Formula  Symmetry  Theory  Calculated band gap [eV]
orthorhombic BeWC  Pnma  r2SCAN  0.00